Simulation summary

formula & symmetry & system & theory & remark & result \\
\hline
zinc-blende ZnS & F-43m & interstitial Ru & DD-RSH-CAM & a lower state may be missing; this method missed its lab check & highest stable charge 2 e; lowest stable charge 0.00 e \\
WSi$_{2}$(112) surface reaction SiF$_{4}$* → SiF$_{3}$* + F* (tetragonal structure, Si-terminated slab, 9.6 at./nm² of preadsorbed F) & - & simulation cell of 1.24 nm² in the surface plane & rev-vdW-DF2 & this method missed its lab check on clean surfaces' barriers; the surface itself rearranges; the layer rearranges into a higher form than its reference, and a lower one may exist; an adsorbed state may be short-lived; may include a further rebuilding of the surface & reverse activation barrier from the separately adsorbed products 1.33 eV \\
monoclinic (P21/c) HfO2 with Sc on 3.12% of the cation sites and V on 3.12% of the cation sites & - & stress-free, one quasi-random Hf30ScVO64 cell & r²SCAN+rVV10 & - & effective coordination number of Sc 6.5; mean bond length of Sc 2.144 Å; effective coordination number of Hf 6.7; mean bond length of Hf 2.123 Å; effective coordination number of V 4.5; mean bond length of V 1.862 Å \\
AlIr & Pm$\bar{3}$m & O$_{\mathrm{i}}$-V$_{\mathrm{Al}}$ & r²SCAN + defect scattering theory & not checked against measurements; only metastable, as the same atoms are lower as a pair & residual resistivity in the dilute limit 41.1 μΩ cm per at.% \\
bare AlN(10-10) & - & surface Al atom (bonded to 3 N, and to Co of the adsorbate; 0.1 Å above the adsorbate-free surface's top heavy atom) beside reacted dicobalt hexacarbonyl tert-butylacetylene (rearranged), coverage 0.59 per nm² & HSE06 ΔSCF on r²SCAN+rVV10 geometries & its lab check passed, but had no case like this; other products may be lower & core-level Al 2p3/2 binding-energy shift (relative to the substrate's own line) 1.12 eV \\
Al$_{3}$Ru$_{2}$ & I4/mmm & vacancy-assisted Ti migration, Ru-site substitutional–vacancy pair, vacancy also on the Ru site & RPBE on r²SCAN geometries & not checked against measurements; a structure wasn't relaxed in its final electronic state & solute-vacancy binding energy (positive if they attract) 0.01 eV \\
Al-doped CdTe (F-43m, 2.3×10²⁰ cm⁻³, 1.56% of Cd sites substituted) & - & periodic dopant array, charge state q = 0, cell fixed to the undoped r2SCAN+rVV10 lattice, no SOC & LAK on r²SCAN geometries & the same calculation in HSE06 missed its lab check & Fermi level above the valence band edge 2.119 eV; rise of the absorption edge 0.781 eV; optical effective mass of the electrons 0.279 m_e; unscreened plasma energy 1.06 eV \\
α-cristobalite SiO$_{2}$(101) with a single-silanol surface concentration of 4.9 × 10¹⁴ cm⁻² & - & reaction O-SiHCl2* + N2O → O-SiCl2(OH)* + N2 (oxidant's insertion; following O-H* + SiHCl3 → O-SiHCl2* + HCl; the grafted Si is bonded to one O of the surface), periodic cell with a 1.63 nm² cross section & HSE06-D3(BJ)//r²SCAN+rVV10 & - & calculated gap of the thin slab with its surface states (before the step) 7.79 eV; highest occupied level of the slab (before the step, relative to vacuum) -9.01 eV; lowest unoccupied level of the slab (before the step, relative to vacuum) -1.22 eV; calculated gap of the thin slab with its surface states (at the transition state) 4.55 eV; calculated gap of the thin slab with its surface states (after the step, with any gaseous product gone) 7.44 eV; highest occupied level of the slab (after the step, with any gaseous product gone, relative to vacuum) -8.59 eV \\
ZnO & P63mc & wurtzite structure, in compression along [10-10], other stresses relaxed & r²SCAN & - & strain energy (at 0.8% compressive strain) 0.3 meV/atom; strain energy (at 2% compressive strain) 1.7 meV/atom; strain energy (at 4% compressive strain) 6.8 meV/atom; strain energy (at 6% compressive strain) 15.0 meV/atom; strain energy (at 8% compressive strain) 26.2 meV/atom; strain energy (at 10% compressive strain) 40.1 meV/atom \\
the reaction Si3H8* → SiH3SiH2* + SiH3* on Si-terminated TaSi2(10-12) precovered with 7.9 CH3O per nm² & - & 1.53 nm² cell & harmonic transition-state theory on rev-vdW-DF2 & this method missed its lab check on clean surfaces' barriers; the layer has a lower arrangement that the search missed; the surface itself rearranges; counts from the reactant's rearranged layer; the top may be too high, as its layer is in a higher form than the reactant's; the search may have missed a lower arrangement of the layer; may include a further rebuilding of the surface; getting through the layer probably has a higher barrier; only an estimate, as no saddle converged & log10 of the reaction probability per collision from the gas (300 °C, if the layer doesn't block it) -16.5 \\
interstitial H near the interface of nitrided SiO2 on 4H-SiC(11-20) & - & 4.9 Å into the amorphous SiO2 from interface 2, bonded to 1 O at charge +1, bonded to 1 Si at charge -1, Fermi level at the VBM of 4H-SiC, against H2 molecules & HISS & one site in one model; its depth differs with its charge; not checked against measurements & formation energy (charge -1) 4.38 eV \\
Rh (rhodium) & Fm$\bar{3}$m & large two-dimensional adatom island on the (110) face, non-reconstructed, 0 K Wulff shape, step directions considered: [1$\bar{1}$0], [1$\bar{1}$2] and [001] & r²SCAN+rVV10 on rescaled PBEsol geometries & this method missed its lab check; not converged with the slab's thickness or the k-mesh; run without spin, though a magnetic state lies lower; sensitive to numerical error, as the lowest step costs so little & ratio of the island's greatest width to its least 14.88; share of the island's perimeter (taken by the step along [1-10]) 92 %; share of the island's perimeter (taken by the step along [1-12]) 8 %; share of the island's perimeter (taken by the step along [001]) 0.0 % \\
RuSi (ruthenium monosilicide) & Pm$\bar{3}$m & solute Mo atoms, chemical potentials bounded by the elemental phases or spontaneous vacancy formation, competing compounds not considered & r²SCAN & this method missed its lab check; this route is in doubt & equilibrium activation energy of diffusion by Si vacancies, from its most stable site (Ru-rich) 5.62 eV; equilibrium activation energy of diffusion by Si vacancies, from its most stable site (Si-rich) 6.44 eV \\
GaSb (gallium antimonide) & - & antimony vacancies, defects of charge +3 at 1×10²⁰ cm⁻³, 300 K, single-mode relaxation time approximation, no scattering by free electrons or holes & r²SCAN + T-matrix and Boltzmann transport & this method missed its lab check on dopants that give free carriers; the defect's scattering is probably a little low; a lower structure may have been missed; this charge state may not be the stable one & phonon frequency (below which 50% of the heat is carried) 0.87 THz; phonon mean free path (below which 50% of the heat is carried) 170 nm \\
amorphous ternary oxide containing gallium and zinc in a mole ratio of 5 to 1 & - & O atom (neighbours Ga at 1.90 Å (which has 4 O), Ga at 1.95 Å (5 O), Ga at 2.01 Å (5 O), Zn at 2.03 Å (5 O)), quenched sample no. 1, free of defects, convolved with a 1 eV broadening function, energies calibrated on the observed peak of ZnO & r²SCAN with a full core hole & such values missed their lab check; a learned potential made the glass & onset of the O K-edge absorption (where the cross-section reaches 0.25 Mb) 533.42 eV; centroid of the O K-edge absorption (over 528 to 548 eV) 539.04 eV; peak energy of the O K-edge absorption (1st of 3 peaks) 535.1 eV; peak energy of the O K-edge absorption (2nd of 3 peaks) 537.5 eV; peak energy of the O K-edge absorption (3rd of 3 peaks) 540.8 eV \\
monoclinic hafnium oxide & P2$_{1}$/c & Nb$_{\mathrm{Hf}}$-H$_{\mathrm{i}}$, charge 0, atom: Hf with 7 O at 2.03 to 2.26 Å, 3.5 Å from the defect & r²SCAN & - & Bader charge of Hf (ground state) 2.65 e; change in the Bader charge of Hf (from the perfect crystal) 0.00 e \\
solid Nd(C12H22NO2)3 (C12H22NO2 has SMILES CCC(C=C([O-])C(C)(C)C)=NCCOC) & - & P$\bar{1}$ molecular crystal with 2 formula units in the primitive unit cell & r²SCAN+rVV10//rev-vdW-DF2 & the same calculation in rev-vdW-DF2 missed its lab check on differences between like compounds; melting and decomposition are ignored & log10 of the vapor pressure in Pa (25 °C) -13.9; log10 of the vapor pressure in Pa (225 °C) -0.5; log10 of the vapor pressure in Pa (275 °C) 1.3; log10 of the vapor pressure in Pa (325 °C) 2.8; sublimation temperature at a vapor pressure of 1 Torr 573 K \\
reaction Cu(hfac)(vtms)* → Cu(hfac)* + vtms* on Al/Cu-terminated η2-CuAl(001) (axes b < c < a) & - & hfac: hexafluoroacetylacetonate, vtms: vinyltrimethylsilane, SiC5H12 & optB88-vdW//rev-vdW-DF2 & this method puts whole depositions too far uphill & reaction energy (each species adsorbed separately) -0.65 eV \\
amorphous Ga$_{2}$O$_{3}$ (a-Ga$_{2}$O$_{3}$) & - & metal with a share of the trapped electrons at an O vacancy holding one H (charge -1; with two electrons trapped on metals) & LAK ΔSCF on r²SCAN geometries & not checked against measurements; a learned potential made the glass; without the cell's charged background, about 0.2 eV higher per unit of positive charge; some sites aren't minima in HSE06; some sites include a lasting rearrangement of the glass & core-level Ga 2p binding-energy shift (relative to its element's mean in the defect-free film, mean over the 8 sites where it's bonded to 4 O) -0.64 eV \\
InGaZnO$_{4}$ in a low-density amorphous state at 5.24 g/cm³ & - & Ga atom (bonded to 4 O; 2.85 Å from the defect) at an O vacancy with one H 2.8 Å away (charge -1; as H on metal; the missing O was bonded to 2 Ga and 2 Zn; the metals nearest to the vacant site are Ga at 1.5 Å, Ga at 1.6 Å, Zn at 2.5 Å, Zn at 2.8 Å and Ga at 3.6 Å) & r²SCAN & such values missed their lab check; a learned potential made the glass; metals trap two of the electrons, and in HSE06 such forms are almost never as stable as charge +1; the sign means little, as η is near 1 & quadrupole coupling C_Q of ⁷¹Ga 15.9 MHz; field-gradient asymmetry η 0.96 \\
Si(100)-2×1 with the dangling bond of every dimer atom saturated by one H & - & etch step (*Si)2(*SiH)SiH + F2(g) → (*Si)(*SiH)SiHF + *SiF (F2 breaking the Si-Si back bond; biaxially strained by -2%), periodic slab with a lateral area of 1.14 nm² & r²SCAN+rVV10 & - & zero-point correction to the reaction energy (from the separated reactants to the product) 0.07 eV \\
MoCl$_{5}$···CH$_{3}$CH$_{2}$OH precursor complex on the gas-phase protolysis pathway to Mo(CH$_{3}$CH$_{2}$O)Cl$_{4}$ + HCl & - & S = 1/2 & ωB97X-D3(BJ) & - & entropy at 298 K and 1 bar relative to the separated reactants -165.8 J/(mol K); total Hirshfeld charge on the first reactant's atoms -0.19 e; net spin population on the first reactant's atoms 1.00 \\
beta-silicon carbide & - & Sc$_{\mathrm{Si}}$ defect, spin magnetic moments of 1 and 0 μB in charge states 0 and -1, respectively & DD-r²SCAN + one-dimensional multiphonon theory with HSE06 coupling & from an extrapolated curve; near or past the s-wave limit, so it only shows fast capture; such values missed their lab check badly, and real capture can be far faster & direct multiphonon capture cross-section at 300 K (hole capture at charge -1) 5.1e-14 cm² \\
clean monoclinic ZrO$_{2}$($\bar{1}$11) surface & - & surface Zr atom (bonded to 6 O, and to Cl of the adsorbate; 1.3 Å below the adsorbate-free surface's top heavy atom; one of 4 alike) beside reacted PCl3 (split into Cl2P (on O and Zr) and Cl (on Zr)), 0.75 nm⁻² coverage & r²SCAN on r²SCAN+rVV10 geometries & other products may be lower & Bader charge of Zr (ground state) 2.63 e; Bader charge of Zr (with the core hole, counting its charge) 2.65 e; range of the initial-state Zr 3d5/2 shifts over the like atoms (highest less lowest) 0.39 eV \\
amorphous Si$_{3}$N$_{4}$ slab bearing 4.3 NH$_{2}$ and 4.3 NH per square nanometer of surface & - & etch step (*N)SiF3 + HF(g) + NH3(g) → *NH + NH3(g) + SiF4(g) (HF breaking the last Si-N back bond, with NH3 as the proton's relay; once the site has reacted with 2 HF), initial coordination shell of the reacting Si: 3 F at 1.57, 1.58 and 1.59 Å plus 1 N at 1.68 Å, scissile bond 1.68 Å, supercell area 1.16 nm² & RPBE//r²SCAN+rVV10 & not checked against measurements; one patch of a glass that a learned potential made; one site of one small amorphous model; the reference surface relaxed to a lower form; the surface is metastable, as it has a lower form & co-adsorption energy of both molecules before reaction (negative if bound) -0.83 eV \\
amorphous ternary oxide containing gallium and zinc in a mole ratio of 1 to 2 & - & O atom (neighbours Ga at 1.81 Å (which has 3 O), Ga at 1.85 Å (4 O), Zn at 1.92 Å (3 O); 2.54 Å from the defect) at an O vacancy (charge 0; the missing O was bonded to 3 Ga and 1 Zn; nearest metals Ga at 1.6 Å, Ga at 1.7 Å, Ga at 2.1 Å, Zn at 2.4 Å and Ga at 3.1 Å), broadening = 1 eV, energy calibrated to expt. ZnO peak & r²SCAN with a full core hole & not checked against measurements; a learned potential made the glass & peak cross-section of the O K-edge absorption (1st of 4 peaks) 1.04 Mb; peak cross-section of the O K-edge absorption (2nd of 4 peaks) 1.08 Mb; peak cross-section of the O K-edge absorption (3rd of 4 peaks) 0.46 Mb; peak cross-section of the O K-edge absorption (4th of 4 peaks) 0.46 Mb \\
wurtzite GaN & P63mc & Ag on Ga's site, charge 0, spin 1, about Cs symmetry, nucleus: Ag with 4 N at 2.13 to 2.18 Å, part of the defect, 2.18 Å from the atom with the most spin & HSE06 & transition-metal guests' couplings missed their lab check; the orbital term is left out, and may be large & axial ¹⁰⁷Ag hyperfine coupling b (A∥ = a + 2b) -6.23 MHz \\
Ge-N cleavage by F⁻(aq) in GeF$_{3}$-NH$_{2}$ (oxidized Ge nitride surface, cluster model) & - & 3 extra explicit H2O, [etchant] = 1 M, associative pathway & DLPNO-CCSD(T)/CBS//B3LYP-D4 plus ωB97M-V/SMD solvation & this method missed its lab check; the change with temperature is unreliable & log10 of the Eyring rate per bond in s⁻¹ (80 °C, 1 mol/L of etchant) 3.2 \\
non-crystalline MgSiO$_{3}$ & - & reaction Mg-O + NH3 → Mg-NH2 + H-O of one molecule with one Mg-O bond, single 1.97 Å bond chosen for low E$_{TS}$, 4 O around the attacked Mg, 1 Si and 2 Mg around the leaving O, whose other bonds make 91° and 141° with this one & PBE0-D3(BJ) on r²SCAN+rVV10 geometries & a learned potential made the glass; the attacked bond doesn't fully break & calculated gap of the cell at Γ (at the transition state) 6.00 eV; calculated gap of the cell at Γ (in the product) 5.97 eV \\
CHCNH$_{2}$ adsorbed on Al/Cu-terminated θ-CuAl$_{2}$ (101) slab & - & - & detailed balance with unit sticking on optB88-vdW//rev-vdW-DF2 & the same calculation in rev-vdW-DF2 missed its lab check on binding energies & log10 of the desorption rate constant in s⁻¹ (200 °C) -8.2; log10 of the desorption rate constant in s⁻¹ (300 °C) -3.6; log10 of the desorption rate constant in s⁻¹ (400 °C) -0.4 \\
TiN(100) with Ni in place of one Ti atom 0.2 Å below the surface & - & - & rev-vdW-DF2 & this method missed its lab check on pure metals; run without spin, though it may be magnetic & substitution energy (Ni taken from ferromagnetic solid Ni, Ti returned to solid Ti) 4.23 eV; segregation energy (from the like site 4.2 Å deep, negative if this site is favored) -0.30 eV \\
(V_O + F) complex near the interface of an amorphous Al$_{2}$O$_{3}$ layer on SnO(001) & - & 1.1 Å into the a-Al$_{2}$O$_{3}$ from interface 1 & HSE06+D3(BJ) & one site in one model; shallow levels aren't counted & stable charge across the gap of SnO 1 e \\